- monoclinic O6WY2, gap: HSE06, wavelength: 193, period: 100, width: 30, height: 150: r2SCAN with the gap of HSE06, with independent particles n (film, λ = 193 nm) 2.38, thin-film extinction coefficient (k) at λ = 193 nm 1.04
- triclinic As2CoFe2P4 (No. 2): r2SCAN meta-GGA crystallographic density Dx 6.09 g/cm3, formation energy with respect to competing phases 52 meV per atom, cohesive energy of the solid 4.06 eV atom⁻¹
- orthorhombic Ga2InP3 (No. 44), temperature: 300: Boltzmann equation in r2SCAN+rVV10 r²SCAN+rVV10 κl,avg at T = 300 K 49.4 W m⁻¹ K⁻¹, r2SCAN BTE phonon thermal conductivity κph in the direction of poorest heat conduction at 300 K 45.75 W m⁻¹ K⁻¹, anisotropy factor κ_lat(max)/κ_lat(min) at T = 300 K from the BTE with the r2SCAN meta-GGA 1.21, mean relative phonon linewidth at 300 K (BTE, r2SCAN) 0.32 %, coherence fraction κC/(κP + κC) at 300 K from r2SCAN BTE calculations 0.14 %
- α-TeO2 (P41212): HSE06 hybrid DFT calculated bandgap 4.15 eV [observed: optical gap = 3.75 eV (α)]
- monoclinic AgCuNiO4 (No. 10): r2SCAN meta-GGA (remark: the magnetic order is undecided) largest atom-resolved magnetic moment 0.08 μ_B, μ_0M_s 0.01 T, ferromagnetic stabilization energy relative to the lowest competing magnetic order 1 meV per magnetic atom
- K4AgAu (I422), (112) surface: DFT (PBEsol) surface energy σ 0.11 J/m²
- hexagonal C3SiTi4 (No. 194): DFT (PBEsol) calculated bandgap 0.00 eV
- Cu3Sc7Ge4W12S42 (P1): r2SCAN meta-GGA shear modulus 24 GPa, Young's modulus E 63 GPa
- orthorhombic Al7Cu24MgS32 (No. 35): r2SCAN, from the optical spectrum free-carrier plasma energy 2.57 eV
- monoclinic FeIrSb5Te (No. 12): DFT (PBEsol) bulk elastic modulus 101 GPa
- monoclinic Cu2O2Pd (No. 10): r2SCAN+U crystallographic density Dx 5.22 g/cm3
- monoclinic CuFeO6Sm2 (No. 14): r2SCAN+U bulk elastic modulus 182 GPa
- tetragonal Ta3Tc (No. 129): r2SCAN meta-GGA bulk elastic modulus 235 GPa
- rhombohedral GeMnO6Ti2 (No. 146): r2SCAN+U crystallographic density Dx 4.53 g/cm3, formation energy with respect to competing phases 142 meV per atom
- trigonal Al3Ir2Mn (No. 164), gap: HSE06: Meep, on r2SCAN mask-induced best-focus difference between two pitches 6.1 nm, image contrast of the mask's dense lines 99.0 %
- orthorhombic IrZn2 (No. 63): r2SCAN+rVV10 bulk elastic modulus 190 GPa